First-principles data

Crystal & Symmetry & Method & Result \\
\hline
Tl$_2$PtI$_5$ (thallium platinum iodide) & #69 & r²SCAN+rVV10 & mean Bader basin volume (Tl) 32.2 Å³; mean Bader basin volume (Pt) 19.6 Å³; mean Bader basin volume (I) 44.7 Å³ \\
TiNb4Sn & Cmmm & r²SCAN & mean Bader basin volume (Ti) 12.3 Å³; mean Bader basin volume (Nb) 18.5 Å³; mean Bader basin volume (Sn) 24.1 Å³ \\
Na8OBr3Cl3 & R-3m & r²SCAN+rVV10 & mean Bader basin volume (Na) 9.4 Å³; mean Bader basin volume (O) 23.1 Å³; mean Bader basin volume (Br) 42.3 Å³; mean Bader basin volume (Cl) 37.0 Å³ \\
LiAgCu$_2$Br$_4$ (lithium silver copper bromide) & #121 & r²SCAN+rVV10 & mean Bader basin volume (Li) 3.8 Å³; mean Bader basin volume (Ag) 24.0 Å³; mean Bader basin volume (Cu) 15.8 Å³; mean Bader basin volume (Br) 33.8 Å³ \\
AlCr2Se4 & Fd-3m & r²SCAN & mean Bader basin volume (Al) 7.2 Å³; mean Bader basin volume (Cr) 11.2 Å³; mean Bader basin volume (Se) 30.0 Å³ \\
SrCaZnSbAs & Cmc21 & r²SCAN+rVV10 & mean Bader basin volume (Sr) 21.5 Å³; mean Bader basin volume (Ca) 14.3 Å³; mean Bader basin volume (Zn) 17.8 Å³; mean Bader basin volume (Sb) 43.5 Å³; mean Bader basin volume (As) 39.4 Å³ \\
Ba2Ag3InBi4 & P-4m2 & r²SCAN+rVV10 & mean Bader basin volume (Ba) 30.1 Å³; mean Bader basin volume (Ag) 24.6 Å³; mean Bader basin volume (In) 27.1 Å³; mean Bader basin volume (Bi) 35.1 Å³ \\
Y$_4$Ni$_3$Ge (yttrium nickel germanide) & #25 & r²SCAN & mean Bader basin volume (Y) 17.0 Å³; mean Bader basin volume (Ni) 24.0 Å³; mean Bader basin volume (Ge) 27.5 Å³ \\
Zr2Zn2Ga & Cmmm & r²SCAN & mean Bader basin volume (Zr) 16.2 Å³; mean Bader basin volume (Zn) 17.0 Å³; mean Bader basin volume (Ga) 21.3 Å³ \\
Sc2AuZn & Pmmn & r²SCAN & mean Bader basin volume (Sc) 11.7 Å³; mean Bader basin volume (Au) 30.4 Å³; mean Bader basin volume (Zn) 21.7 Å³ \\
BaLaPd4 & F-43m & r²SCAN & mean Bader basin volume (Ba) 22.4 Å³; mean Bader basin volume (La) 21.5 Å³; mean Bader basin volume (Pd) 19.9 Å³ \\
Ca$_2$RhRuO$_6$ (calcium rhodium ruthenium oxide) & #14 & r²SCAN & mean Bader basin volume (Ca) 11.0 Å³; mean Bader basin volume (Rh) 11.5 Å³; mean Bader basin volume (Ru) 9.9 Å³; mean Bader basin volume (O) 11.6 Å³ \\
DyPtF$_7$ (dysprosium platinum fluoride) & #14 & r²SCAN & mean Bader basin volume (Dy) 12.6 Å³; mean Bader basin volume (Pt) 12.1 Å³; mean Bader basin volume (F) 13.8 Å³ \\
Ba$_2$Ir$_3$PdSb$_4$ (barium iridium palladium antimonide) & #115 & r²SCAN & mean Bader basin volume (Ba) 24.5 Å³; mean Bader basin volume (Ir) 25.0 Å³; mean Bader basin volume (Pd) 20.8 Å³; mean Bader basin volume (Sb) 22.4 Å³ \\
AgAu4Zn10 & R-3m & r²SCAN & mean Bader basin volume (Ag) 21.1 Å³; mean Bader basin volume (Au) 24.4 Å³; mean Bader basin volume (Zn) 15.1 Å³ \\
C$_6$H$_{14}$CuO$_8$ & #14 & r²SCAN+rVV10 & mean Bader basin volume (Cu) 9.2 Å³; mean Bader basin volume (H) 4.5 Å³; mean Bader basin volume (C) 6.9 Å³; mean Bader basin volume (O) 14.7 Å³ \\
Ca$_2$Mg$_5$Zn$_2$Al intermetallic & #127 & r²SCAN & mean Bader basin volume (Ca) 15.8 Å³; mean Bader basin volume (Mg) 14.8 Å³; mean Bader basin volume (Zn) 39.8 Å³; mean Bader basin volume (Al) 45.2 Å³ \\
Ca$_5$P$_9$ (calcium phosphide) & #43 & r²SCAN & mean Bader basin volume (Ca) 14.1 Å³; mean Bader basin volume (P) 26.1 Å³ \\
Rb$_2$TeS & #62 & r²SCAN+rVV10 & mean Bader basin volume (Rb) 29.2 Å³; mean Bader basin volume (Te) 50.1 Å³; mean Bader basin volume (S) 33.7 Å³ \\
Au$_3$BiSb (gold bismuth antimonide) & #2 & r²SCAN & mean Bader basin volume (Au) 22.3 Å³; mean Bader basin volume (Bi) 23.7 Å³; mean Bader basin volume (Sb) 22.6 Å³ \\
Tb5Rh4Ge10 & P4/mbm & r²SCAN & mean Bader basin volume (Tb) 17.0 Å³; mean Bader basin volume (Rh) 19.7 Å³; mean Bader basin volume (Ge) 19.8 Å³ \\
RaSrPdO$_2$F$_2$ & #107 & r²SCAN & mean Bader basin volume (Ra) 26.0 Å³; mean Bader basin volume (Sr) 16.1 Å³; mean Bader basin volume (Pd) 19.3 Å³; mean Bader basin volume (O) 12.6 Å³; mean Bader basin volume (F) 15.2 Å³ \\
Sc$_4$Pt$_2$In intermetallic & #194 & r²SCAN & mean Bader basin volume (Sc) 11.8 Å³; mean Bader basin volume (Pt) 30.2 Å³; mean Bader basin volume (In) 33.9 Å³ \\
CuNiMnTe3 & P21/m & r²SCAN+rVV10 & mean Bader basin volume (Cu) 13.9 Å³; mean Bader basin volume (Ni) 12.5 Å³; mean Bader basin volume (Mn) 12.1 Å³; mean Bader basin volume (Te) 32.8 Å³ \\